Simulation summary

gaseous SnBrI, name: bromoiodotin by G0W0@ωB97X-D3(BJ)//ωB97X-D3(BJ) (remark: not checked against measurements) => binding energy of occupied level 2 (counted from the highest, with levels of like energy grouped) 9.7 eV, binding energy of occupied level 3 (counted from the highest, with levels of like energy grouped) 10.0 eV, binding energy of occupied level 4 (counted from the highest, with levels of like energy grouped) 11.0 eV, binding energy of occupied level 5 (counted from the highest, with levels of like energy grouped) 11.7 eV, binding energy of occupied level 6 (counted from the highest, with levels of like energy grouped) 15.3 eV, binding energy of occupied level 7 (counted from the highest, with levels of like energy grouped) 21.0 eV
hexagonal La2O3 [P-3m1], N on O's site next to Si on La's site, charge 0, on the O site with 4 La at 2.37 to 2.45 Å, atom: Si with 3 O at 1.68 to 1.71 Å, 1 N at 1.71 Å and 1 La at 3.19 Å, part of the defect by HSE06 ΔSCF on r2SCAN geometries (remark: such values missed their lab check; the frozen core may make Si's shifts 10 to 20% too large) => core-level Si 2p binding-energy shift (relative to Si on La's site at charge +1) -0.76 eV
gaseous VCl3(NHtBu)⁺, singlet, cation of: (tert-butylamido)trichlorovanadium by ωB97X-D3(BJ) (remark: the ion is at best metastable) => shortest V-Cl distance (center to ligand) 2.062 Å, longest V-Cl distance (center to ligand) 2.082 Å, V-N distance 1.724 Å, smallest Cl-V-Cl angle 109 degrees, largest Cl-V-Cl angle 111 degrees, smallest Cl-V-N angle 107 degrees
monoclinic zirconia [P2₁/c], pair made of a substitutional C impurity at the O site and a substitutional Y impurity at the Zr site (CO–YZr), charge +2, spin 1/2, on the O site with 3 Zr at a mean 2.09 Å, about C1 symmetry, nucleus: C with 2 O at 1.37 to 1.40 Å, 2 Zr at 2.31 to 2.54 Å and 1 Y at 2.67 Å, part of the defect and with the most spin by HSE => isotropic ¹³C hyperfine coupling a 77.5 MHz, axial ¹³C hyperfine coupling b (A∥ = a + 2b) 55.7 MHz, net spin on the atom (in its Voronoi cell) 0.513 electrons, net s spin on the atom (in its PAW sphere) 0.020 electrons, net p spin on the atom (in its PAW sphere) 0.274 electrons
antipolar orthorhombic (Pbca) HfO2 with Tb on 18.8% of the cation sites and compensating vacancies on 4.69% of the O sites, stress-free, one quasi-random Hf26Tb6O61 cell by r²SCAN (remark: not checked against measurements; a more distorted form of the stress-free antipolar phase is lower; 4f levels left out) => computed band gap (counting any defect levels) 4.50 eV
amorphous In-Ga-Zn oxide (In:Ga:Zn = 1:4:1), O atom (bonded to 2 In, 1 Ga and 1 Zn; 3.00 Å from the defect) at an O vacancy holding one H (charge +1; as H on metal; the missing O was bonded to 1 In, 2 Ga and 1 Zn; nearest metals Ga at 1.8 Å, In at 2.3 Å, Ga at 2.8 Å, Zn at 2.9 Å and Zn at 3.2 Å) by HSE06 on r2SCAN geometries (remark: such values missed their lab check; a learned potential made the glass) => quadrupole coupling C_Q of ¹⁷O 1.40 MHz
Ga₃AlP₄ [P4̄3m], substitutional Li impurity at the Ga site (LiGa), alloy with an ordered atomic arrangement by r²SCAN (remark: this charge state isn't settled) => Bader charge of the Li atom (defect charge +4) 0.87 e
BaF2(111), reaction BaCl* + F* → Ba vacancy + BaFCl(g) at a top Ba atom (originally bonded to 7 F), 1.48 nm² cell by r2SCAN+rVV10 (remark: not checked against measurements) => desorption energy of the etch product 5.99 eV
uncovered (110) face of tungsten, band of the W-O stretch of O bonded to C and W (mixed with the symmetric W-C stretch of C bonded to Mo, O and three W; 2 modes per cell) at the reacting site after the step Mo(CO)6 → Mo(CO)5* + CO*, computational cell 1.1 nm² in area by GGA-PBEsol (remark: the product may have lower forms) => mean length of the stretching bonds 2.054 Å
uncovered (0001) face of ruthenium, band of the Ru-C stretch of C bonded to O and Ru (one mode per cell) at the reacting site after the step Ni(CO)4 → Ni(CO)3* + CO*, computational cell 1.0 nm² in area by r2SCAN+rVV10 (remark: not checked against measurements; the product may have lower forms) => infrared intensity (per cell, field normal to the surface) 2.7 km/mol
a 5-atom Ni cluster on bare wurtzite ZnO(10-10), lowest form found, unreacted with the surface by rev-vdW-DF2 (remark: the same calculation in r2SCAN+rVV10 missed its lab check; the intact adatom is only metastable) => binding energy per atom against isolated adatoms (positive if bound) 0.93 eV, energy to detach one atom as an isolated adatom 1.46 eV
amorphous mixed oxide of indium, gallium and zinc in the atomic proportions 1:2:1, O atom (neighbours Ga at 1.85 Å (which has 3 O), Zn at 1.90 Å (4 O), In at 2.05 Å (5 O); 3.2 Å from the defect) at an O vacancy holding one H (charge 0; as H on metal; the missing O was bonded to 2 Ga and 1 Zn; nearest metals Zn at 1.7 Å, Ga at 1.9 Å, Ga at 1.9 Å, Ga at 3.1 Å and Zn at 3.3 Å) by HSE06 on r2SCAN geometries (remark: not checked against measurements; a learned potential made the glass; it may ionize in a larger cell; this form is never the stable one in HSE06) => isotropic ¹⁷O hyperfine coupling -92.0 MHz, principal ¹⁷O hyperfine value (smallest in size) -80.0 MHz, principal ¹⁷O hyperfine value (middle in size) -81.0 MHz, principal ¹⁷O hyperfine value (largest in size) -113 MHz
4H-silicon carbide, pair made of a substitutional O impurity at the C site and a substitutional S impurity at the C site (OC–SC), 4H polytype, charge 0, C1 symmetry, local vibrational mode: the only one, an asymmetric Si-O-Si stretch by r²SCAN (remark: the structure may be metastable in r2SCAN) => share of the mode's kinetic energy (on the defect's O) 0.66, share of the mode's kinetic energy (on a Si 1.62 Å from the defect's O) 0.11, share of the mode's kinetic energy (on a nearby C) 0.11, share of the mode's kinetic energy (on a Si 1.68 Å from the defect's O) 0.07, angle of the motion from the c axis (for the defect's O) 52 degrees
decomposition of Si₂H₆* to SiH₃SiH₂* + H* on Ni/Si-terminated NiSi(111) preloaded with 1.9 (Cp)/nm², slab area 1.54 × 10⁻¹⁴ cm² per cell by RPBE//rev-vdW-DF2 (remark: getting through the layer probably has a higher barrier; the reactant is unbound in this method, so this means little) => activation barrier from the adsorbed reactant 0.19 eV
Ge₄Se₃S [P1̄], P at an interstitial site (Pᵢ), alloy with an ordered atomic arrangement by DD-RSH-CAM => distance from the P atom to its nearest neighbour, S (charge +3) 2.07 Å, distance from the P atom to its nearest neighbour, S (charge +1) 2.07 Å, distance from the P atom to its nearest neighbour, S (charge 0) 2.04 Å, distance from the P atom to its nearest neighbour, S (charge -1) 2.05 Å
GeS₂ glass, reaction Ge-S + H2S → Ge-SH + H-S of one molecule with one Ge-S bond, site selected for a low-lying product state, Ge–S distance 2.42 Å, first shell of 2 S for the attacked Ge and 2 Ge for the leaving S, Ge–S–Ge = 89° by PBE0-D3(BJ) on r2SCAN+rVV10 geometries (remark: barely checked against measurements; a learned potential made the glass; probably about 0.2 eV too low, to judge by coupled cluster on molecules; leaves out any barrier to the bond's final parting) => transition-state energy (relative to the free gas and the empty glass) 0.74 eV, activation barrier (from the molecule's lowest state beside the bond) 0.49 eV
Si(OH)₃-OPO(OH)₂ + H2O (H₃PO₄-assisted) in aqueous solution, Si-O bond cleavage (phosphosilicate glass cluster model), explicit solvation by 3 further H2O, 1 mol dm⁻³ etchant, by an associative mechanism by LC-ωPBE-D3(BJ)/SMD//B3LYP-D4 (remark: this method missed its lab check) => Gibbs energy barrier at 25 °C (largest rise from the reactants or any minimum reached first) 51.9 kJ/mol, log10 of the Eyring rate per bond in s⁻¹ (25 °C, 1 mol/L of etchant) 3.7
low-density amorphous structure of InGaZnO₄ at 5.24 grams per cubic centimetre, In atom (bonded to 5 O; 3.95 Å from the defect) at an O vacancy holding one H (charge -1; as H on metal; the missing O was bonded to 2 In and 1 Zn; nearest metals In at 1.5 Å, In at 1.8 Å, Zn at 2.1 Å, Ga at 3.3 Å and Zn at 3.5 Å) by r²SCAN (remark: such values missed their lab check, which had only other elements; a learned potential made the glass; it may ionize in a larger cell; metals trap two of the electrons, and in HSE06 such forms are almost never as stable as charge +1) => quadrupole coupling C_Q of ¹¹⁵In -326 MHz, field-gradient asymmetry η 0.47
the gas-phase protolysis SiHCl3 + CH3SH → SiCl3SCH3 + H2 by transition-state theory with Eckart tunneling on ωB97M-V//ωB97X-D3(BJ) (remark: this method missed its lab check on rates) => log10 of the reaction probability per collision (100 °C, high-pressure limit) -30.3, log10 of the reaction probability per collision (200 °C, high-pressure limit) -25.2, log10 of the reaction probability per collision (300 °C, high-pressure limit) -21.7, log10 of the reaction probability per collision (400 °C, high-pressure limit) -19.2
clean GaN(101̄0), ordered monolayer of the carboxylic acid C12H24O2 (R-COOH → RCOO* + H*, R = undecyl, H* on a surface anion), molecular coverage 2.43 nm⁻², 2 per periodic cell by rev-vdW-DF2 (remark: this kind of calculation missed its lab check) => monolayer thickness (from the uncoated surface's top atom to the molecules', not counting H) 8.3 Å
Zr at the Σ11 (332)[1-10] symmetric tilt grain boundary in fcc Cu, one solute atom per 1.20 nm² by r²SCAN (remark: this method missed its lab check) => segregation energy from a substitutional site in bulk Cu (negative if bound) (most stable site) -0.85 eV
alpha-Al2O3 [R-3c], Cr on Al's site, charge +1, spin 1, about C1 symmetry, nucleus: Al with 6 O at 1.85 to 1.96 Å, 3.26 Å from the atom with the most spin, mean of 2 alike by HSE => quadrupole coupling eQVzz/h of ²⁷Al -1.75 MHz, field-gradient asymmetry η 0.85, net spin on the atom (in its Voronoi cell) 0.003 electrons, net s spin on the atom (in its PAW sphere) 0.001 electrons, net p spin on the atom (in its PAW sphere) 0.001 electrons, net d spin on the atom (in its PAW sphere) 0.001 electrons
pristine (010) surface of β-Ga₂O₃, ordered monolayer of the sulfonic acid C18H38O3S (R-SO3H → RSO3* + H*, R = octadecyl, H* on a surface anion), molecular coverage 4.37 nm⁻², 3 per periodic cell by r2SCAN+rVV10 on rev-vdW-DF2 geometries (remark: this kind of calculation missed its lab check; such changes were mostly too negative) => change in work function on coating (the step in the vacuum level, with no band bending) -1.17 eV
α-cristobalite SiO₂(101) with a single-silanol density of 4.9 nm⁻², band of the skeletal bend at CH bonded to two C and Hf (mixed with the bend of CH bonded to two C and Hf; the higher in wavenumber of 2 such; 3 modes per cell) at the reacting site after the step O-Hf(C5H5)2Cl* + H2O → O-Hf(C5H5)2(OH)* + HCl (earlier: HfCp2Cl2 binds at O-H and loses Cl as HCl), computational cell 1.6 nm² in area by GGA-PBEsol (remark: not checked against measurements; another conformer than in r2SCAN+rVV10; the product may have lower forms; rough, from few k-points) => infrared intensity (per cell, summed over both in-plane directions) 4.2 km/mol
the aqueous cleavage of the W-N bond of WO2(OH)-NHWO2OH (a cluster model of the oxidised surface of a nitride of W) by HF, 3 further explicit waters, etchant at 1 mol/L, a path on which the metal first binds the new group by r2SCAN-D4/SMD//B3LYP-D4 (remark: this method missed its lab check; the metal has fewer neighbors than in many solids, so may react far more easily than its film; the metal may hold too few waters; ωB97M-V's barriers on metals are below measured ones; forms with a further bridge, which can be much lower, were left out) => Gibbs energy barrier at 25 °C (largest rise from the reactants or any minimum reached first) 10.0 kJ/mol, log10 of the Eyring rate per bond in s⁻¹ (25 °C, 1 mol/L of etchant) 11.0
hafnon (hafnium silicate), pair made of a substitutional Al impurity at the Si site and a substitutional F impurity at the O site (AlSi–FO), charge 0, atom: F with 1 Al at 1.76 Å and 2 Hf at 2.18 to 2.43 Å, part of the defect by HSE06 ΔSCF on r2SCAN geometries (remark: such values missed their lab check, which had only other elements) => core-level F 1s binding-energy shift (relative to F on O's site at charge +1) -1.17 eV
initially bare TiN(100), then modified (added H: 16.8 per nm²), recoil ejection of NH3 from the surface, kick along the outward normal to the group NH3 as a whole, which has 1 N-Ti bond to the surface and whose N lies 0.49 Å below the highest atom, 0.71 nm² cell at 0 K by r2SCAN molecular dynamics (remark: not checked against measurements; may be off, as the trajectory didn't conserve energy well) => outward kinetic energy left to the NH3 once it has escaped (estimated after a recoil of 1.636 eV) 0.07 eV
(100) surface of Si₀.₅Ge₀.₅, reconstructed p(2×2) with buckled dimers and initially bare, after adsorbing 6.5 H per square nanometre, removal of one surface atom as SiH(g), periodic surface cell, 1.23 nm² in area by rev-vdW-DF2//r2SCAN+rVV10 (remark: not checked against measurements; an upper bound; one random arrangement of the alloy) => removal energy (at the easiest site found, with any ligands taken from the surface) 5.71 eV
near-interface V_O, amorphous HfO₂ on 1L WSe₂, 6.3 Å into the amorphous HfO2 from interface 1, total charge 0, reaction: among the atoms of the O vacancy + H2, a step that breaks Hf-O, Hf-O, Hf-O and Hf-H and forms Hf-H and Hf-O by r2SCAN+rVV10 (remark: one path at one site in one model; a more direct path may be much lower; the start was held apart, and is no minimum; the H2 is bound to the site; a doubtful saddle; no saddle lies above both ends; more than one step, with one saddle converged; the start differs between HSE06 and r2SCAN; only H's modes are counted; not checked against measurements) => zero-point correction to the forward barrier (with hydrogen) 0.000 eV, zero-point correction to the forward barrier (with deuterium) 0.000 eV, zero-point correction to the reverse barrier (with hydrogen) 0.002 eV, zero-point correction to the reverse barrier (with deuterium) 0.001 eV, zero-point correction to the reaction energy (with hydrogen) -0.002 eV, zero-point correction to the reaction energy (with deuterium) -0.001 eV
Al₇BN₈ [Cm], substitutional As impurity at the N site (AsN), ordered alloy, 2a site coordinated by 1 B and 3 Al at an average distance of 1.83 Å by HSE (remark: the host's gap may be too narrow) => transition level above valence band (+2/0) 1.38 eV, transition level below conduction band (+2/0) 3.66 eV
cubic zinc telluride, Pd at an interstitial site (Pdᵢ), μ_i = μ_i(pure element) for every species by r2SCAN+rVV10 with HSE06 band edges (remark: a lower state may be missing; not checked against measurements) => formation energy with Fermi level in mid gap 0.84 eV, most stable charge with Fermi level in mid gap 0.00 e
thermal ALD of MoSi2 on Si-terminated hexagonal MoSi2(10-11) from Mo((CH3)3CN)2(N(CH3)2)2, then SiH3N(CH3)2, doses: 10 Pa for 2 s then 100 Pa for 10 s, with 5 s purges by a mean-field microkinetic model on rev-vdW-DF2 (worse than guessing on published processes) (remark: this model missed its lab check; growth from the precursor alone may be false; the model has no sink for the precursor's carbon, so any that stays limits growth; saturation is unsure, as dense layers rebuild the surface; no growth of MoSi2, with solid C favoured; that may be false, as this functional puts deposition too far uphill) => net Mo growth per cycle (200 °C) 0.0075 atoms/nm², net Si growth per cycle (200 °C) 0.0086 atoms/nm²